Q: What does HSE give for interstitial Ti in C [Fd-3m] (neutral) (remark: from a small supercell, whose images affect the defect strongly)?
A: The distance from Ti to C (the 8th to 10th nearest C) is 2.04 Å and the stretching force constant between Ti and C (the 8th to 10th nearest C) is 16.2 eV/Å².

Q: What does r²SCAN give for Ti on C's site in 3C-SiC [F-43m] (charge +2, Ti relaxed off the site, like an interstitial beside a vacancy)?
A: The distance from Ti to C (the 3 nearest C among the neighbors of Ti and of its starting site) is 2.08 Å, the stretching force constant between Ti and C (the 3 nearest C among the neighbors of Ti and of its starting site) is 8.9 eV/Å², the distance from Ti to Si (the 3 nearest Si among the neighbors of Ti and of its starting site) is 2.29 Å, the stretching force constant between Ti and Si (the 3 nearest Si among the neighbors of Ti and of its starting site) is 14.9 eV/Å², the distance from Ti to Si (the 4th nearest Si among the neighbors of Ti and of its starting site) is 3.17 Å and the stretching force constant between Ti and Si (the 4th nearest Si among the neighbors of Ti and of its starting site) is -0.3 eV/Å².